Calculated properties

We ran ωB97M-V//r2SCAN+rVV10 with a CCSD(T) cluster correction on the etch step (*O)3Si(OH) + HF(g) + HF(g) → (*O)3SiF + HF(g) + H2O(g) (HF replacing OH, with a second HF as the proton's relay) on amorphous SiO$_{2}$ slab with an areal density of 4.1 OH per nm² (starting geometry around one Si atom: Si-O bonds of 1.60, 1.63, 1.64 and 1.64 Å, in a cell of 1.45 nm²) (remark: r2SCAN+rVV10 missed its lab check on barriers; one patch of a glass that a learned potential made; one site of one small amorphous model; the surface is metastable, as it has a lower form) and found that its activation barrier (from the adsorbed state) is 0.93 eV, its transition-state energy (relative to the separated reactants) is -0.18 eV, its reverse barrier (from the adsorbed products) is 1.25 eV and its overall barrier (largest rise from any state to a later one, desorption included) is 1.15 eV. When the gas-phase reaction TiCl3(OMe) → TiCl2(OMe) + Cl is calculated with PBE0-D3(BJ), the bond dissociation enthalpy at 298 K is 383.9 kJ/mol and the reaction entropy at 298 K and 1 bar is 158 J/(mol K). When Sc/Nb co-substituted Pca2₁ HfO$_{2}$ (Sc on 6.25% of cation sites, Nb on 6.25% of cation sites) (unstressed, one Hf$_{28}$Sc$_{2}$Nb$_{2}$O$_{64}$ SQS, +P to −P along the lowest unconstrained path located, 32 f.u. switched) is calculated with HSE06 on r2SCAN+rVV10 geometries (remark: not checked against measurements), the switching barrier is 64.2 meV per formula unit. When a surface Ru atom (bonded to 2 O and 9 Ru, and to Ti of the adsorbate; 1.3 Å below the adsorbate-free surface's top heavy atom) beside reacted TiCl4 (split into Cl3Ti (on O and Ru) and Cl (on Ru)) on Ru(0001), with a quarter layer of O in hcp hollows (2×2) (coverage 0.99 per nm²) is calculated with RPBE ΔSCF on r2SCAN+rVV10 geometries (remark: its lab check passed, but had no case like this; other products may be lower), the core-level Ru 3d5/2 binding energy (from the Fermi level, calibrated to one measured line) is 279.95 eV and the core-level Ru 3d5/2 binding-energy shift (relative to the substrate's own line) is -0.05 eV. When an O atom (neighbours In at 2.02 Å (which has 5 O), In at 2.05 Å (5 O), In at 2.17 Å (5 O); 2.24 Å from the defect) at an O vacancy (charge +2; the missing O was bonded to 3 In; nearest metals In at 2.3 Å, In at 2.6 Å, In at 2.7 Å, Ga at 2.8 Å and Ga at 3.1 Å) in amorphous InGaZnO$_{4}$ quenched at 3 K/ps (1 eV broadening, energies calibrated against the measured ZnO peak) is calculated with r2SCAN with half a core hole (remark: such values missed their lab check; a learned potential made the glass), the onset of the O K-edge absorption (where the cross-section reaches 0.25 Mb) is 530.99 eV, the centroid of the O K-edge absorption (over 528 to 548 eV) is 538.39 eV, the peak energy of the O K-edge absorption (1st of 3 peaks) is 532.8 eV, the peak energy of the O K-edge absorption (2nd of 3 peaks) is 536.5 eV and the peak energy of the O K-edge absorption (3rd of 3 peaks) is 538.8 eV. We ran r2SCAN+rVV10 on AlHMe2 adsorbed on Si(100)-(2×1), with one H on each dimer atom (non-dissociative adsorption, θ = 0.85 nm⁻²) (remark: at best metastable, as a reacted form is lower in r2SCAN+rVV10) and found that its deformation energy of the surface is 0.02 eV, its deformation energy of the adsorbate is 0.02 eV, its interaction energy of the deformed adsorbate and surface is -0.73 eV and its nonlocal dispersion term of the adsorption energy is -0.31 eV. We ran ωB97X-D3(BJ) on the gas-phase ligand exchange RhCl(PF3)2 + SiH2Cl2 → RhH(PF3)2 + SiHCl3 and found that its transition-state entropy at 298 K and 1 bar (relative to the separated reactants, singlet path, step 1 of 2) is -183.9 J/(mol K) and its zero-point contribution to the transition-state enthalpy (relative to the separated reactants, singlet path, step 1 of 2) is 3.8 kJ/mol. When a surface Hf atom (bonded to 7 O; 2.6 Å below the adsorbate-free surface's top heavy atom) beside intact adsorbed Sn(NMe2)4 on a-HfO$_{2}$ functionalized with OH at 6.7 groups/nm² (surface coverage 0.84 nm⁻²) is calculated with HSE06 ΔSCF on r2SCAN+rVV10 geometries (remark: its lab check passed, but had no case like this; one small patch, and a learned potential made the glass; its calibration, in a metal, may not carry over; at best metastable, as a reacted form is lower; a bond of the surface opens; less sure for a transition metal in a compound), the core-level Hf 4f7/2 binding energy (from the vacuum level of the adsorbate-free surface, calibrated to one measured line) is 21.13 eV.